First-principles data

formula & symmetry & case & method & result \\
\hline
A15 SiTa$_{3}$ & - & - & BLYP & density of states within about 0.2 eV of the Fermi level 1.181 states/eV per atom \\
CHfMoN & R3m & - & PBE & density of states within about 0.2 eV of the Fermi level 0.396 states/eV per atom; mean Fermi velocity 5.107 10⁵ m/s \\
Ba$_{3}$Bi$_{3}$La$_{2}$ & P$\bar{4}$m2 & - & MS2 & density of states within about 0.2 eV of the Fermi level 1.183 states/eV per atom \\
CuPd2AuSn2 & P-3m1 & at 5 GPa & optB88-vdW & density of states within about 0.2 eV of the Fermi level 0.253 states/eV per atom \\
Ag$_{3}$In$_{2}$Sn$_{2}$ & C2/m & - & PW91 & density of states within about 0.2 eV of the Fermi level 0.351 states/eV per atom \\
FeCo2Pt & Pmm2 & +2.4% uniaxial strain along [010] & LDA & density of states within about 0.2 eV of the Fermi level 1.003 states/eV per atom; spin polarisation near the Fermi level -49.12 %; largest spin moment on one atom 2.635 μB \\
AuCu2Co & F-43m & - & r2SCAN+rVV10 & density of states within about 0.2 eV of the Fermi level 0.379 states/eV per atom; mean Fermi velocity 8.792 10⁵ m/s; spin polarisation near the Fermi level -26.20 %; largest spin moment on one atom 2.018 μB \\
NbCrAlC & P-6m2 & +2.4% biaxial strain in the (11-20) plane & optB88-vdW & density of states within about 0.2 eV of the Fermi level 0.758 states/eV per atom; energy relative to the unstrained cell 15.61 meV/atom; mean in-plane stress, positive in tension 7.709 GPa \\
PtSeTe & P3m1 & [1$\bar{1}$00] axis strained uniaxially by -1% & r2SCAN+D3(BJ) & density of states within about 0.2 eV of the Fermi level 0.286 states/eV per atom; mean Fermi velocity 5.058 10⁵ m/s; energy relative to the unstrained cell 0.840 meV/atom; uniaxial stress, positive in tension -1.206 GPa \\
Au2In2Bi & P3m1 & - & LDA (VWN) & density of states within about 0.2 eV of the Fermi level 0.420 states/eV per atom \\
TiNbRu2 & P4/mmm & -2.25% uniaxial strain along [110], other dimensions held & r2SCAN & density of states within about 0.2 eV of the Fermi level 0.694 states/eV per atom; mean Fermi velocity 3.836 10⁵ m/s; energy relative to the unstrained cell 9.771 meV/atom; uniaxial stress, positive in tension -8.702 GPa \\
R8 germanium & - & - & PBEsol & density of states within about 0.2 eV of the Fermi level 0.133 states/eV per atom \\